Formula & Space group & Case & Functional & Spin density integrated over the atom's Voronoi cell [electrons] & s-projected spin magnetization within the atom's PAW sphere [electrons] & Site-projected net spin of p character (PAW sphere) [electrons] & d-projected spin magnetization within the atom's PAW sphere [electrons] \\
\hline
diamond cubic Si & Fd-3m & interstitial Fe next to interstitial H, charge 0, spin 3/2, about Cs symmetry, nucleus: Si with 1 H at 1.58 Å, 3 Si at 2.32 to 2.39 Å and 1 Fe at 2.39 Å, 2.39 Å from the atom with the most spin & HSE06 & 0.019 & 0.002 & 0.007 & -0.002 \\